BeCaB14 (space group Imma) | r²SCAN shifted to the HSE06 gap | calculated blueshift of the absorption onset from the bandgap: 1.35 eV | direct optical absorption onset E_onset at 10 μm⁻¹: 3.33 eV | direct absorption coefficient at 589 nm: 0.0082 per μm | maximum theoretical PV efficiency for a 0.5-micrometer-thick absorber (direct absorption only): 4.3 %
RhKSeS (space group R3m) | r²SCAN shifted to the HSE06 gap | calculated blueshift of the absorption onset from the bandgap: 0.20 eV | direct optical absorption onset E_onset at 10 μm⁻¹: 2.52 eV | direct absorption coefficient at 589 nm: 0.00 per μm | maximum theoretical PV efficiency for a 0.5-micrometer-thick absorber (direct absorption only): 15.9 %
InCuP2Se6 (space group P-31c) | r²SCAN+rVV10 shifted to the HSE06 gap | calculated blueshift of the absorption onset from the bandgap: 0.44 eV | direct optical absorption onset E_onset at 10 μm⁻¹: 2.48 eV | direct absorption coefficient at 589 nm: 4.5 per μm | maximum theoretical PV efficiency for a 0.5-micrometer-thick absorber (direct absorption only): 21.6 %
CuGdO3 (space group R-3c) | r²SCAN shifted to the HSE06 gap | calculated blueshift of the absorption onset from the bandgap: 0.31 eV | direct optical absorption onset E_onset at 10 μm⁻¹: 2.48 eV | direct absorption coefficient at 589 nm: 0.00 per μm | maximum theoretical PV efficiency for a 0.5-micrometer-thick absorber (direct absorption only): 12.7 %
CoNiCa2N2 (space group Pmmm) | r²SCAN shifted to the HSE06 gap | calculated blueshift of the absorption onset from the bandgap: 0.04 eV | direct optical absorption onset E_onset at 10 μm⁻¹: 1.05 eV | direct absorption coefficient at 589 nm: 36 per μm | maximum theoretical PV efficiency for a 0.5-micrometer-thick absorber (direct absorption only): 24.3 %
K2LiLuSb2 (space group Ibam) | r²SCAN+rVV10 shifted to the HSE06 gap | calculated blueshift of the absorption onset from the bandgap: 0.59 eV | direct optical absorption onset E_onset at 10 μm⁻¹: 2.48 eV | direct absorption coefficient at 589 nm: 0.46 per μm | maximum theoretical PV efficiency for a 0.5-micrometer-thick absorber (direct absorption only): 17.2 %
Be2BaN2 (space group I4/mcm) | r²SCAN shifted to the HSE06 gap | calculated blueshift of the absorption onset from the bandgap: 0.78 eV | direct optical absorption onset E_onset at 10 μm⁻¹: 3.40 eV | direct absorption coefficient at 589 nm: 0.00 per μm | maximum theoretical PV efficiency for a 0.5-micrometer-thick absorber (direct absorption only): 5.6 %
Ca3PbPo4 (space group Pmmm) | r²SCAN shifted to the HSE06 gap + SOC | calculated blueshift of the absorption onset from the bandgap: 0.36 eV | direct optical absorption onset E_onset at 10 μm⁻¹: 1.32 eV | direct absorption coefficient at 589 nm: 22 per μm | maximum theoretical PV efficiency for a 0.5-micrometer-thick absorber (direct absorption only): 20.2 %
CsRu(PO4)2 (space group R-3) | r²SCAN shifted to the HSE06 gap | calculated blueshift of the absorption onset from the bandgap: 0.14 eV | direct optical absorption onset E_onset at 10 μm⁻¹: 2.56 eV | direct absorption coefficient at 589 nm: 0.00 per μm | maximum theoretical PV efficiency for a 0.5-micrometer-thick absorber (direct absorption only): 17.9 %
C13H13BrCuN2O2 (space group P-1) | r²SCAN+rVV10 shifted to the HSE06 gap | calculated blueshift of the absorption onset from the bandgap: 0.24 eV | direct optical absorption onset E_onset at 10 μm⁻¹: 2.79 eV | direct absorption coefficient at 589 nm: 0.00 per μm | maximum theoretical PV efficiency for a 0.5-micrometer-thick absorber (direct absorption only): 10.6 %
FrNaPo (space group P4/nmm) | r²SCAN+rVV10 shifted to the HSE06 gap | calculated blueshift of the absorption onset from the bandgap: 0.15 eV | direct optical absorption onset E_onset at 10 μm⁻¹: 2.99 eV | direct absorption coefficient at 589 nm: 3.3 per μm | maximum theoretical PV efficiency for a 0.5-micrometer-thick absorber (direct absorption only): 22.1 %
C18H6Br2N2O2 (space group P2_1/c) | r²SCAN+rVV10 shifted to the HSE06 gap | calculated blueshift of the absorption onset from the bandgap: 0.04 eV | direct optical absorption onset E_onset at 10 μm⁻¹: 2.99 eV | direct absorption coefficient at 589 nm: 1.5 per μm | maximum theoretical PV efficiency for a 0.5-micrometer-thick absorber (direct absorption only): 15.3 %
SbSeI (space group P2_1/m) | r²SCAN+rVV10 shifted to the HSE06 gap | calculated blueshift of the absorption onset from the bandgap: 0.37 eV | direct optical absorption onset E_onset at 10 μm⁻¹: 2.22 eV | direct absorption coefficient at 589 nm: 8.1 per μm | maximum theoretical PV efficiency for a 0.5-micrometer-thick absorber (direct absorption only): 20.4 %
RhI3 (space group C2/m) | r²SCAN shifted to the HSE06 gap + SOC | calculated blueshift of the absorption onset from the bandgap: 0.09 eV | direct optical absorption onset E_onset at 10 μm⁻¹: 2.07 eV | direct absorption coefficient at 589 nm: 12 per μm | maximum theoretical PV efficiency for a 0.5-micrometer-thick absorber (direct absorption only): 24.8 %
RbHTe (space group Amm2) | r²SCAN+rVV10 shifted to the HSE06 gap | calculated blueshift of the absorption onset from the bandgap: 1.76 eV | direct optical absorption onset E_onset at 10 μm⁻¹: 2.94 eV | direct absorption coefficient at 589 nm: 0.47 per μm | maximum theoretical PV efficiency for a 0.5-micrometer-thick absorber (direct absorption only): 5.8 %
SrRbSb (space group Pnma) | r²SCAN+rVV10 shifted to the HSE06 gap | calculated blueshift of the absorption onset from the bandgap: 0.19 eV | direct optical absorption onset E_onset at 10 μm⁻¹: 2.61 eV | direct absorption coefficient at 589 nm: 0.21 per μm | maximum theoretical PV efficiency for a 0.5-micrometer-thick absorber (direct absorption only): 17.3 %